compound  space group  case  method  result
Ba4As2Te  P-4  -  r2SCAN+rVV10  shear elastic modulus 20 GPa; elastic modulus (E) 50 GPa
Cs2Hg(TeO3)2  C2/m  (11-1) facet  r2SCAN  E_surf 0.18 J/m^2